{"formula": "Al₂Cu", "sg": "No. 140", "case": "C16 structure, in shear on (011) along [11-1], other stresses relaxed", "xc": "DFT-r2SCAN", "frequency of the softest non-translational phonon mode in a small supercell under 21% shear strain (negative values denote imaginary modes) [THz]": 1.22}